Calculated properties

Within B3LYP-D4/C-PCM, the second intermediate in the aqueous cleavage of the Si-N bond of Si(NHSiH3)(NH2)2-NH2 (a cluster model of silicon nitride) by water (3 further explicit waters, in pure water, associative path; at this point: adduct) is found to have a Si–N_LG distance (LG: leaving group) of 2.004 Å, a Si-O bond length (entering group) of 1.649 Å and an angle θ between the newly formed bond and the bond to the leaving group (LG) of 87 deg.

Within B3LYP-D4/C-PCM, the sixth transition state in the aqueous cleavage of the Si-N bond of Si(NH2)3-NHSi(NH2)3 (a cluster model of silicon nitride) by HF with H3O⁺ (3 further explicit waters, etchant at 1 mol/L, its parts already together, associative path; at this point: H transfer) is found to have a Si–N_LG distance (LG: leaving group) of 1.890 Å and an imaginary-mode frequency ν_i (magnitude) of 871 cm⁻¹.

Within B3LYP-D4/C-PCM, the fourth transition state in the aqueous cleavage of the Si-N bond of Si(OH)3-NH2 (a cluster model of silicon nitride) by OH⁻ with N(CH3)4⁺ (3 further explicit waters, etchant at 1 mol/L, its parts already together, associative path; at this point: Si-N breaks) is found to have a Si–N_LG distance (LG: leaving group) of 2.450 Å and an imaginary-mode frequency ν_i (magnitude) of 177 cm⁻¹.

the second transition state in the aqueous cleavage of the Si-N bond of Si(OH)3-NHSiH3 (a cluster model of silicon nitride) by acid hydrolysis with H3O⁺ (3 further explicit waters, etchant at 1 mol/L, associative path; at this point: H transfer) was studied in B3LYP-D4/C-PCM, where its Si–N_LG distance (LG: leaving group) equals 1.965 Å and its imaginary-mode frequency ν_i (magnitude) equals 496 cm⁻¹.

Within B3LYP-D4/C-PCM, the first intermediate on the Si–N cleavage pathway for H2PO4⁻ attack on the SiN_x model cluster Si(OH)3-N(SiH3)2 in water (3 further explicit waters, etchant at 1 mol/L, associative path; at this point: adduct) is found to have a Si–N_LG distance (LG: leaving group) of 1.754 Å.

Within B3LYP-D4/C-PCM, Si(OH)3-NHSi(CH3)3 (SiCN cluster model) + H2O at TS1 of aqueous Si-N bond cleavage (3 further explicit waters, in pure water, associative path; at this point: Si-O forms and 2 H transfers) is found to have a Si–N_LG distance (LG: leaving group) of 1.877 Å, an imaginary-mode frequency ν_i (magnitude) of 176 cm⁻¹, a length of the forming Si–O bond of 2.272 Å and an attack angle relative to the bond to the leaving group of 176 deg.

the second intermediate in the aqueous cleavage of the Si-N bond of Si(NH2)2(OH)-NHSiH3 (a cluster model of silicon nitride) by OH⁻ with N(CH3)4⁺ (3 further explicit waters, etchant at 1 mol/L, its parts already together, associative path; at this point: adduct) was studied in B3LYP-D4/C-PCM, where its Si–N_LG distance (LG: leaving group) equals 2.084 Å.

Within B3LYP-D4/C-PCM, the third intermediate in the aqueous cleavage of the Si-N bond of Si(NH2)(OH)2-NHSiH3 (a cluster model of silicon nitride) by water (3 further explicit waters, in pure water, associative path; at this point: adduct) is found to have a Si–N_LG distance (LG: leaving group) of 2.111 Å.

the second intermediate in the aqueous cleavage of the Si-N bond of Si(NH2)2F-NHSiH3 (a cluster model of silicon nitride) by HF with HCl (3 further explicit waters, etchant at 1 mol/L, its parts already together, associative path; at this point: adduct) was studied in B3LYP-D4/C-PCM, where its Si–N_LG distance (LG: leaving group) equals 1.845 Å.

the first intermediate in the aqueous cleavage of the Si-N bond of Si(NHSiH3)F2-NHSiH3 (a cluster model of silicon nitride) by F⁻ (3 further explicit waters, etchant at 1 mol/L, associative path; at this point: adduct) was studied in B3LYP-D4/C-PCM, where its Si–N_LG distance (LG: leaving group) equals 1.761 Å, its Si-O bond length (entering group) equals 1.699 Å and its angle θ between the newly formed bond and the bond to the leaving group (LG) equals 118 deg.

the first intermediate of Si-N bond cleavage by HF in the silicon nitride cluster model SiF3-NHSi(OH)3 in water (3 further explicit waters, etchant at 1 mol/L, associative path; at this point: adduct) was studied in B3LYP-D4/C-PCM, where its Si–N_LG distance (LG: leaving group) equals 1.720 Å.

Within B3LYP-D4/C-PCM, the fourth transition state in the aqueous cleavage of the Si-N bond of Si(NH2)2F-NHSiH3 (a cluster model of silicon nitride) by water (helped by ethylenediamine) (3 further explicit waters, etchant at 1 mol/L, associative path; at this point: Si-N breaks) is found to have a Si–N_LG distance (LG: leaving group) of 2.475 Å and an imaginary-mode frequency ν_i (magnitude) of 140 cm⁻¹.

Within B3LYP-D4/C-PCM, the third intermediate in the aqueous cleavage of the Si-N bond of Si(NHSiH3)(NH2)2-NHSiH3 (a cluster model of silicon nitride) by water (helped by H3PO4) (3 further explicit waters, etchant at 1 mol/L, associative path; at this point: adduct) is found to have a Si–N_LG distance (LG: leaving group) of 1.758 Å, a Si-O bond length (entering group) of 1.652 Å and an angle θ between the newly formed bond and the bond to the leaving group (LG) of 117 deg.

Within B3LYP-D4/C-PCM, the first TS of Si-N bond scission by H3PO4 in aqueous solution (Si(NH2)3-NHSi(NH2)3 cluster model of silicon nitride) (3 further explicit waters, etchant at 1 mol/L, associative path; at this point: Si-O forms) is found to have a Si–N_LG distance (LG: leaving group) of 1.713 Å, an imaginary-mode frequency ν_i (magnitude) of 35 cm⁻¹, a length of the forming Si–O bond of 2.566 Å and an attack angle relative to the bond to the leaving group of 74 deg.

Within B3LYP-D4/C-PCM, the first intermediate on the Si–N cleavage pathway for H2F3⁻ attack on the SiN_x model cluster Si(NHSiH3)2F-NHSiH3 in water (3 further explicit waters, etchant at 1 mol/L, associative path; at this point: adduct) is found to have a Si–N_LG distance (LG: leaving group) of 1.736 Å.

Within B3LYP-D4/C-PCM, the second transition state in the aqueous cleavage of the Si-N bond of SiH-NH at a corner of the cage Si4(NH)6, whose other corners bear H (a cluster model of silicon nitride) by HF2⁻ (3 further explicit waters, etchant at 1 mol/L, associative path; at this point: Si-N breaks) is found to have a Si–N_LG distance (LG: leaving group) of 2.469 Å and an imaginary-mode frequency ν_i (magnitude) of 98 cm⁻¹.